ZrCl4 adsorbed on bare amorphous Al2O3 (coverage 0.90 per nm², reacted: split into ZrCl3 (on Al and O) and Cl (on Al), 1 Zr-Cl bond opened) was studied in r2SCAN+rVV10 (remark: not checked against measurements; one small patch, and a learned potential made the glass; other products may be lower), where its reactive adsorption energy from the gas (negative if exothermic) equals -3.21 eV.
Within HSE06, a Ta-on-Al substitution (TaAl) in rhombohedral lanthanum aluminate is found to have a distance from the Ta atom to its nearest neighbour, O (charge +2) of 1.95 Å, a displacement of the Ta atom from the lattice site (charge +2) of 0.00 Å, a distance from the Ta atom to its nearest neighbour, O (charge +1) of 1.99 Å, a displacement of the Ta atom from the lattice site (charge +1) of 0.00 Å, a distance from the Ta atom to its nearest neighbour, O (charge 0) of 2.02 Å and a displacement of the Ta atom from the lattice site (charge 0) of 0.00 Å.
Within r2SCAN on HSE06 geometries, the N–N complex (N_i–N_i) in wurtzite aluminum nitride (P63mc) (charge -1, spin 1/2, about C1 symmetry, nucleus: Al with 4 N at 1.80 to 1.86 Å, 2.58 Å from the atom with the most spin) is found to have a quadrupole coupling eQVzz/h of ²⁷Al of 5.45 MHz and a net spin on the atom (in its Voronoi cell) of 0.013 electrons.
the gas-phase dissociative ionization e⁻ + LaH(iPr)2 → La(iPr)2 + H⁺ + 2 e⁻ was studied in CCSD(T)//ωB97X-D3(BJ) (remark: not checked against measurements), where its thermochemical threshold energy at 0 K equals 16.53 eV.
the elementary step SiHCl3* → SiCl3* + H* on the Co/Si-terminated CoSi(100) surface precovered by 0.6 iPr-dad nm⁻² (1.56 nm² cell, iPr-dad: 1,4-diisopropyl-1,4-diazabutadiene) was studied in harmonic transition-state theory on optB88-vdW//rev-vdW-DF2 (remark: the same calculation in rev-vdW-DF2 missed its lab check on clean surfaces' barriers; may be too fast, as any rise to the separated fragments isn't counted), where its log10 of the forward rate constant in s⁻¹ (200 °C) equals 10.8, its log10 of the forward rate constant in s⁻¹ (300 °C) equals 11.2, its log10 of the forward rate constant in s⁻¹ (400 °C) equals 11.6 and its log10 of the reaction probability per collision from the gas (300 °C, if the layer doesn't block it) equals 0.0.
Within PBE0-D3(BJ)/SMD//B3LYP-D4, the aqueous cleavage of the Si-O bond of SiH2(SiH3)-OH (a cluster model of silicon) by F⁻ (3 further explicit waters, etchant at 1 mol/L, associative path) (remark: this method missed its lab check) is found to have a Gibbs energy of the first transition state relative to the separated reactants (Si-F forms, 25 °C) of 51.9 kJ/mol and a Gibbs energy of the product complex relative to the separated reactants (25 °C) of 86.7 kJ/mol.
F-precovered Mo(110) (10.7 F per nm²) with adsorbed CH3CH(CH3)OH (1.12 nm² cell) was studied in RPBE//rev-vdW-DF2 (remark: the same calculation in rev-vdW-DF2 missed its lab check on clean surfaces; the layer has a lower arrangement that the search missed), where its adsorption energy (negative if bound) equals -0.57 eV and its change in adsorption energy from the clean surface (positive if weaker) equals -0.44 eV.
the aqueous equilibrium [Ni(C2H4NO2)2(H2O)2] + C2H4NO2⁻ ⇌ [Ni(C2H4NO2)3]⁻ + 2 H2O (ligand, in any protonation state: glycinate) was studied in LC-ωPBE-D3(BJ)/SMD//B3LYP-D4 with no outer waters (remark: the same calculation in ωB97M-V/SMD missed its lab check; the method's mean absolute error on like measurements is 10.4 log units), where its log10 of the binding constant at 25 °C equals 11.0.
the aqueous cleavage of the Zr-N bond of ZrF3-NHZr(OH)3 (a cluster model of the oxidised surface of a nitride of Zr) by H2O2 (keeping its O-O bond) (3 further explicit waters, etchant at 1 mol/L, a path on which the metal first binds the new group) was studied in B3LYP-D4/C-PCM (remark: this method missed its lab check; the metal has fewer neighbors than in many solids, so may react far more easily than its film; the metal may hold too few waters; ωB97M-V's barriers on metals are below measured ones; forms with a further bridge, which can be much lower, were left out), where its Gibbs energy rise at 25 °C (between the two points that set ωB97M-V's barrier) equals 48.0 kJ/mol.
Within PBEsol ΔSCF on r2SCAN+rVV10 geometries, an In atom (in Cl3In; bonded to 3 Cl, and to Ge of the surface) of reacted InCl3 (inserted into a surface Ge-Si bond) on Si0.5Ge0.5(100)-(2×1), with one H on each dimer atom (coverage 0.82 per nm²) (remark: not checked against measurements; one random arrangement of the alloy; other products may be lower) is found to have a core-level In 3d5/2 binding-energy shift (relative to In bonded to 3 Cl in gaseous InCl3) of -3.72 eV.
Within HSE06, the S–Al complex (SO–AlSi) in low quartz (silica) (charge +2, spin 1/2, about C1 symmetry, nucleus: O with 1 Si at 1.61 Å and 1 Al at 1.68 Å, 2.82 Å from the atom with the most spin) is found to have an isotropic ¹⁷O hyperfine coupling a of -13.4 MHz, an axial ¹⁷O hyperfine coupling b (A∥ = a + 2b) of -5.25 MHz, a quadrupole coupling eQVzz/h of ¹⁷O of -4.15 MHz, a field-gradient asymmetry η of 0.29, a net spin on the atom (in its Voronoi cell) of 0.034 electrons and a net s spin on the atom (in its PAW sphere) of 0.002 electrons.
a shorted capacitor of tetragonal (P4mm) PbTiO3 (001) between Co-ended CoAl(001) electrodes (16 cation planes thick, ending in TiO2 below and PbO above, CsCl-type CoAl strained to fit the film, abrupt single-domain model, polarized toward the top interface) was studied in r2SCAN+rVV10 (remark: the same calculation in HSE06 missed its lab check; carriers spilled into the film in r2SCAN+rVV10, so barriers and fields reflect a pinned band edge, not the interface), where its electron barrier (interface that the polarization points away from) equals 0.87 eV, its electron barrier (interface that the polarization points toward) equals -0.20 eV, its hole barrier (interface that the polarization points away from) equals 1.12 eV and its hole barrier (interface that the polarization points toward) equals 2.20 eV.
substitutional N on the O site in amorphous In-Zn-O (In:Zn = 1:2) (at an O site originally bonded to Zn at 1.94 Å, In at 2.17 Å, In at 2.17 Å, Zn at 2.32 Å) was studied in r2SCAN (remark: a learned potential made the glass; not checked against measurements, and a related check on crystals missed; a single hole may be bound too weakly; one site in one model; includes a lasting rearrangement of the glass), where its transition level below conduction band (+1/0) equals 0.82 eV, its transition level below conduction band (0/-1) equals 0.14 eV, its transition level above valence band (+1/0) equals 0.20 eV and its transition level above valence band (0/-1) equals 0.88 eV.
Within DD-r2SCAN, the vacancy–P complex (VSi–PSi) in 4H-silicon carbide (on the hexagonal site of Si and the quasi-cubic site of Si, net spin 1 μB at charge -2 and 0 μB at charge -3) (remark: such values missed their lab check) is found to have an emission width at 0 K (hole capture at charge -3) of 0.40 eV.
Within PBEsol, the band of the C-H stretch of CH bonded to two C (2 modes per cell) at the reacting site after the step Si-H* + Ir(acac)3 → Si-Ir(acac)2* + Hacac on (2×1)-reconstructed Si(100) surface with each dimer atom capped by a single H (1.2 nm² cell) (remark: the product may have lower forms) is found to have a mean length of the stretching bonds of 1.094 Å.
Cl trapped at a vacancy of Si in palladium silicide (P-62m) (the lowest of the inequivalent Si sites, Cl next to 9 Pd, including the vacancy's formation, Cl taken from Cl2 gas, removed Si referred to the pure element) was studied in r2SCAN+rVV10 on rescaled r2SCAN geometries (remark: not checked against measurements), where its solution energy (without zero-point energy) equals 2.06 eV and its solution energy (with zero-point energy from r2SCAN) equals 2.08 eV.
The band of the bend of NH bonded to two Si (the higher in wavenumber of 2 such; one mode per cell) at the reacting site before the step O-H* + Hf(NMe2)4 → O-Hf(NMe2)3* + HNMe2 on β-Si3N4(0001) with surface densities of 6.0 nm⁻² for OH and 6.0 nm⁻² for NH (1.5 nm² cell) was studied in PBEsol (remark: not checked against measurements; rough, from few k-points), where its infrared intensity (per cell, summed over both in-plane directions) equals 170 km/mol.
CH3CH2O adsorbed on Ru(0001) precovered with 2.9 tmm per nm² (1.02 nm² cell, tmm: trimethylenemethane) was studied in r2SCAN+rVV10//rev-vdW-DF2 (remark: the same calculation in rev-vdW-DF2 missed its lab check on clean surfaces), where its formation energy (against CH4(g), H2O(g) and H2(g)) equals 1.35 eV and its change in adsorption energy from the clean surface (positive if weaker) equals 0.63 eV.
Within DD-RSH-CAM, a Pt-on-Ga substitution (PtGa) in GaAl7N8 (Cm) (an ordered alloy) (remark: a charge may not be stable) is found to have a highest stable charge of 3 e.
F on N's site with added H near the interface of Si3N4 on the polar faces of GaN (3.2 Å into the GaN from interface 1, the Ga face, (0001), of GaN against Si3N4) was studied in HSE06 (remark: one site in one model; not checked against measurements), where its passivation reaction energy (negative if exothermic) exchanging atoms with H2 molecules (Fermi level at mid-gap of GaN) equals 0.69 eV.
The Sr–F complex (SrHf–FO) in m-hafnium oxide (charge 0, spin 1/2, on the O site with 3 Hf at a mean 2.08 Å, about C1 symmetry, nucleus: Hf with 7 O at 2.02 to 2.43 Å, 2.03 Å from the atom with the most spin) was studied in r2SCAN on HSE06 geometries (remark: this charge is never the stable one), where its net spin on the atom (in its Voronoi cell) equals -0.014 electrons.
An O atom (bonded to 3 In; 3.39 Å from the defect) at an O vacancy (charge +2; the missing O was bonded to 4 In and 1 Zn; nearest metals In at 2.3 Å, In at 2.3 Å, Zn at 2.4 Å, In at 2.4 Å and In at 2.5 Å) in a-InZnO (In:Zn = 2:1) was studied in r2SCAN (remark: such values missed their lab check; a learned potential made the glass), where its quadrupole coupling C_Q of ¹⁷O equals 3.76 MHz and its field-gradient asymmetry η equals 0.57.
Within optB88-vdW//rev-vdW-DF2, the reaction Al(dmap)I* → AlI* + dmap* on Al-terminated Ni2Al3(10-11) (dmap: 1-dimethylamino-2-propoxide) (remark: this method puts whole depositions too far uphill) is found to have a reaction energy (each species adsorbed separately) of 0.04 eV.
The reaction ZrH3* + F* + H2(g) → ZrH4* + HF(g) at a top Zr atom (originally bonded to 6 F) on a-ZrF4 (1.39 nm² cell) was studied in HSE06-D3(BJ)//r2SCAN+rVV10 (remark: not checked against measurements; one site of one small amorphous model), where its reaction energy of the ligand's uptake equals 1.93 eV.